First-principles data

When a neutral cadmium vacancy (V$_{\mathrm{Cd}}$) in wurtzite cadmium sulfide (36-atom supercell) is calculated with PBEsol (remark: doubtful: the moment doesn't fit the electron count, so bands are partly filled on this k-mesh), the computed widest gap near the Fermi level is 1.159 eV and the computed gap between filled and empty levels is 0.000 eV. Experiment gives undoped CdS (wurtzite, P63mc) a band gap of 2.5 eV. We ran HSE06@PBE on Si3GeO8 (space group P1) and found that its computed widest gap near the Fermi level is 6.953 eV and its computed gap between filled and empty levels is 6.953 eV. When MoWSe$_{2}$Te$_{2}$ (space group P3m1) is calculated with r2SCAN, the computed widest gap near the Fermi level is 0.647 eV and the computed gap between filled and empty levels is 0.647 eV. We ran r2SCAN on a neutral aluminum vacancy (V$_{\mathrm{Al}}$) in AlBN$_{2}$ (space group P3m1) (36-atom simulation cell, -1% equibiaxial strain parallel to (0001)) and found that its computed widest gap near the Fermi level is 3.361 eV and its computed gap between filled and empty levels is 0.873 eV. When a neutral As-on-Se antisite (site 1 of 2) in a sheet of As2Se3 (30-atom cell) is calculated with PBEsol, the computed widest gap near the Fermi level is 0.915 eV and the computed gap between filled and empty levels is 0.263 eV. When LaSi$_{2}$TaO$_{8}$ (space group I$\bar{4}$m2) is calculated with HSE06@PBE, the computed widest gap near the Fermi level is 4.840 eV and the computed gap between filled and empty levels is 4.840 eV. When a neutral Al vacancy in wurtzite AlN (space group P63mc) (36-atom cell) is calculated with HSE06@PBE, the computed widest gap near the Fermi level is 3.209 eV, the computed gap between filled and empty levels is 0.857 eV, the net spin moment of the cell is 3 μB and the largest spin moment on one atom is 0.221 μB. In the lab, undoped AlN (adamantine, P63mc) shows a band gap of 6.2 eV (300 K). When a neutral cadmium vacancy (V$_{\mathrm{Cd}}$) (6-fold site) in cadmium manganese oxide (Cd$_{2}$Mn$_{3}$O$_{8}$) (space group P6$_{3}$mc) (26-atom supercell) is calculated with B3LYP, the computed widest gap near the Fermi level is 1.512 eV, the computed gap between filled and empty levels is 0.349 eV, the net spin moment of the cell is 16 μB and the largest spin moment on one atom is 2.938 μB. When MoWSe$_{3}$Te (space group P3m1) is calculated with HSE06, the computed widest gap near the Fermi level is 1.079 eV and the computed gap between filled and empty levels is 1.079 eV. We ran PBE on zinc gallium aluminum oxide (Zn$_{2}$GaAl$_{3}$O$_{8}$) (space group R$\bar{3}$m) and found that its computed widest gap near the Fermi level is 3.393 eV and its computed gap between filled and empty levels is 3.393 eV. When N substituting for O (site 3 of 3) in SiO2 (space group Ima2) (6.25% N) is calculated with HSE06@PBE, the computed widest gap near the Fermi level is 3.576 eV, the computed gap between filled and empty levels is 2.788 eV, the net spin moment of the cell is 1 μB and the largest spin moment on one atom is 0.280 μB. Measurements on undoped SiO2 (quartz, P3121) find a band gap of 9.0 eV (approximate). When zinc replacing cadmium (Zn$_{\mathrm{Cd}}$) (next to 3 S and 1 Se) in Cd$_{2}$SSe (space group P3m1) (on 1 of 18 sublattice sites) is calculated with LDA, the computed widest gap near the Fermi level is 0.482 eV and the computed gap between filled and empty levels is 0.482 eV. When a 2D sheet of molybdenum disulfide is calculated with HSE03, the computed widest gap near the Fermi level is 1.968 eV and the computed gap between filled and empty levels is 1.968 eV. When a neutral tellurium antisite on the bismuth site (Te$_{\mathrm{Bi}}$) (site 2 of 2) in GeBi$_{2}$Sb$_{2}$Te$_{7}$ (space group P3m1) (36-atom supercell) is calculated with r2SCAN, the computed widest gap near the Fermi level is 0.352 eV and the computed gap between filled and empty levels is 0.000 eV. We ran PBE0 on Al$_{2}$In$_{2}$P$_{3}$As (space group Cm) (+0.5% biaxial strain in the (001) plane, indexed on the ordered cell) and found that its computed widest gap near the Fermi level is 3.157 eV and its computed gap between filled and empty levels is 3.157 eV. We ran PBE0@PBE on SnGe2SiO8 (space group Cmm2) and found that its computed widest gap near the Fermi level is 4.381 eV and its computed gap between filled and empty levels is 4.381 eV.